First-principles data

Task: estimate the ωB97M-V//ωB97X-D3(BJ) result for the gas-phase dissociation PtCp(OH) → PtCp + OH (remark: not checked against measurements).
Answer: D_0 3.83 eV

Task: estimate the rev-vdW-DF2 result for SiH2F adspecies on the Si termination of CoSi2(111).
Answer: d_min(Si–Co), adsorbate Si to surface Co 2.35 Å, shortest Si_ads–Si_surf distance 2.83 Å, intramolecular F–Si bond length of the adsorbed species 1.64 Å and intramolecular Si–H bond length of the adsorbed species 1.50 Å

Task: estimate the transition-state theory on ωB97M-V//r2SCAN+rVV10 result for the reaction O-H* + Hf(OiPr)4 → O-Hf(OiPr)3* + iPrOH (Hf(OiPr)4 = tetraisopropoxohafnium) on a-WO3 with 4.1 OH/nm² (W native oxide model) (1.46 nm² cell, gas at 10 Pa) (remark: r2SCAN+rVV10 missed its lab check on sticking probabilities; an upper limit; no saddle was found; one patch of a glass that a learned potential made; other bonds change too).
Answer: log10 of the net rate per site in s⁻¹ at 150 °C, ignoring competing reactions 4.1, log10 of the net rate per site in s⁻¹ at 250 °C, ignoring competing reactions 4.1, log10 of the net rate per site in s⁻¹ at 350 °C, ignoring competing reactions 4.0 and log10 of the net rate per site in s⁻¹ at 450 °C, ignoring competing reactions 4.0

Q: What does r2SCAN meta-GGA give for diffusion of the pair of substitutional S and a vacancy on Ni sites along the Σ5 (310)[001] symmetric tilt grain boundary in CsCl-type NiAl (remark: not checked against measurements)?
A: The segregation energy relative to the same defect in bulk NiAl (negative = favourable) is -2.39 eV.

Q: What does DFT-LDA give for Sr-doped polar orthorhombic Hf0.5Zr0.5O2 (Pca2₁) with Sr on 3.12% of cation sites and charge-compensating vacancies on 1.56% of O sites ((001) film at 0% biaxial strain, one quasi-random Zr16Hf15SrO63 cell) (remark: not checked against measurements)?
A: The mean static dielectric constant at fixed strain is 23.0, the film k value (static, out-of-plane, fixed strain) is 24.2, the mean optical dielectric constant is 5.27, the static dielectric constant for E ∥ a (long axis), clamped cell is 20.3, the b-axis static k value at fixed strain is 24.5 and the εc at fixed strain (static, polar axis) is 24.2.

Task: estimate the ωB97M-V without VV10//ωB97X-D3(BJ) result for gaseous Ru(CO)4(OH2) (name: aquatetracarbonylruthenium) (remark: not checked against measurements).
Answer: orientationally averaged static electronic polarizability 15.9 Å³

Q: What does r2SCAN meta-GGA give for an In atom (bonded to 6 O at 2.12 to 2.23 Å) in reduced-density amorphous InGaZnO4 (ρ = 5.53 g cm⁻³) (defect-free, quenched sample 5) (remark: such values missed their lab check, which had only other elements; a learned potential made the glass)?
A: The ¹¹⁵In NMR quadrupolar coupling parameter C_Q is 141 MHz and the asymmetry parameter η of the electric field gradient tensor is 0.80.

Q: What does transition-state theory on r2SCAN+rVV10 give for (1,3-cyclohexadiene)(p-cymene)ruthenium adsorbed on a full inhibitor layer of bis(dimethylamino)dimethylsilane (bound by SiMe2(NMe2)2 → SiC6H17N2* + ½ H2; 1.9 per nm²) on bare Ru(0001) (1.57 nm² cell) (remark: not checked against measurements; with estimated vibrations)?
A: The Arrhenius activation energy for molecular desorption (250 °C) is 0.67 eV, the lg(A/s⁻¹) for desorption of the undissociated molecule, T = 250 °C is 18.9, the log10[k_des,mol (s⁻¹)] at 150 °C is 11.0 and the log10[k_des,mol (s⁻¹)] at 250 °C is 12.5.

Q: What does r2SCAN+rVV10 give for the reaction O-H* + Hf(MeCp)2Me(OMe) → O-Hf(MeCp)Me(OMe)* + MeCpH (first ligand exchange) on α-cristobalite SiO2(101) with 4.9 Q3 silanols (single Si-OH) per nm² (1.63 nm² cell)?
A: The d(Hf-O) of the new bond, product is 1.96 Å.

Task: estimate the harmonic transition-state theory on r2SCAN+rVV10//rev-vdW-DF2 result for the reaction Al(CH3CH(CH2)CH3)3Br* → Al(CH3CH(CH2)CH3)2Br* + CH3CH(CH2)CH3* on Al-terminated γ-TiAl(110) (remark: the same calculation in rev-vdW-DF2 missed its lab check on barriers; no saddle was found on the path; the slab's lower magnetic state isn't used).
Answer: log10 of the forward rate constant in s⁻¹ at 200 °C 7.6, log10 of the forward rate constant in s⁻¹ at 300 °C 8.8, log10 of the forward rate constant in s⁻¹ at 400 °C 9.6 and lg(k_rev/s⁻¹) at 300 °C, site-normalised, unit coverages 5.5

Q: What does optB88-vdW//rev-vdW-DF2 give for CCHCHC(C)CHC* → CCHCHCCHC* + C* on Rh(111) (remark: the same calculation in rev-vdW-DF2 missed its lab check; the saddle has no imaginary mode on a rigid slab; the barrier may be too low, as DFT didn't follow the whole path)?
A: The forward activation barrier from the adsorbed reactant is 1.19 eV.

Q: What does HSE06 on r2SCAN geometries give for Cu interstitial in a-Na2Si2O5 (charge 0, mean over cells) (remark: not checked against measurements; a learned potential made the glass; a lower path may be missing; charge or spin leaves the guest in some cells; an electronic state is unsure)?
A: The energy barrier to migrate 10 Å from the most stable site is 1.23 eV.

Q: What does HISS give for phosphorus replacing silicon in beta-Si3N4 (net spin 1 μB at charge -2 and 0 μB at charge -3) (remark: it has rearranged away from the named sites; one charge is never the lowest (negative U); such values missed their lab check)?
A: The E_rel (q = -2, from the q = -3 geometry) is 1.45 eV, the S (q = -2, from the q = -3 geometry) is 28, the effective harmonic phonon energy of the q = -2 potential energy curve in the -2/-3 configuration coordinate diagram is 46 meV, the E_rel (q = -3, from the q = -2 geometry) is 1.34 eV, the S (q = -3, from the q = -2 geometry) is 23 and the effective harmonic phonon energy of the q = -3 potential energy curve in the -2/-3 configuration coordinate diagram is 54 meV.

Q: What does r2SCAN+rVV10 give for the reaction SiMe2(nBu)(NMe2) → SiMe2(nBu)* + NMe2* (SiMe2(nBu)(NMe2) = butyl(dimethylamino)dimethylsilane) on amorphous Al2O3 film surface with an areal OH density of 7.2/nm² (2.22 nm² cell) (remark: this method missed its lab check on barriers; one patch of a glass that a learned potential made; the slab has a lower form)?
A: The activation barrier from the adsorbed state is 1.56 eV and the transition-state level, with the zero of energy at the separated reactants is 0.13 eV.

Task: estimate the r2SCAN+SOC + Boltzmann transport with a constant mean free path result for B2 YRh [Pm-3m] (r2SCAN structure) (remark: not checked against measurements).
Answer: transverse orbital magnetoresistance Δρ/ρ at Bλ = 100 T nm (averaged over three axes) 3.5 %, transverse orbital magnetoresistance Δρ/ρ at Bλ = 1000 T nm (averaged over three axes) 67 %, longitudinal Lorentz-force magnetoresistance Δρ/ρ0 (three-axis mean, B × mean free path = 100 T nm) 0.32 % and longitudinal Lorentz-force magnetoresistance Δρ/ρ0 (three-axis mean, B × mean free path = 1000 T nm) 4.1 %

Task: estimate the HISS result for one N atom replacing one O atom in amorphous In-Zn oxide (In:Zn atomic ratio 5:1) (at an O site originally bonded to In at 2.04 Å, In at 2.07 Å, In at 2.11 Å, Fermi level at the conduction band minimum, against ½N2 and ½O2) (remark: a learned potential made the glass; not checked against measurements, and a related check on crystals missed; a single hole may be bound too weakly; one site in one model).
Answer: E_f (q = 0) 4.79 eV